Simulation summary

| Crystal | Space group | System | Method | Formation energy [eV atom⁻¹] | observed |
|---|---|---|---|---|---|
| ScAlCO | P63mc | - | r2SCAN | -1.9 | - |
| alpha-Nb2C | Pnma | - | r2SCAN | -0.6 | Nb2C (β, hexagonal): formation enthalpy -195.1 kJ/mol (298 K) |
| TbNiSb2 | P4/nmm | - | r2SCAN | -0.8 | - |
| Zn4CoO5 | P3m1 | - | r2SCAN+U | -1.6 | - |
| Ho11Ni4Al9 | Cmmm | - | r2SCAN | -0.5 | - |
| V12CuGe3 | Pmmm | - | r2SCAN | -0.3 | - |
| CaMg8Al4 | I4/mmm | - | r2SCAN | -0.1 | - |
| Y2Mo4O15 | P-1 | spin-paired calculation | r2SCAN+U | -2.5 | - |
| ordered Cd0.5Zn0.5Te0.5S0.5 | R3m | - | r2SCAN | -0.7 | - |
| Y2Ir2O7 | Fd-3m | - | r2SCAN | -2.3 | - |
| SrCa(O2)2 | C2 | - | r2SCAN | -2.1 | - |
| zeta-Fe2N-type W2C | - | - | PBEsol | -0.1 | W2C (P-3m1): formation enthalpy -26.4 kJ/mol (298 K) |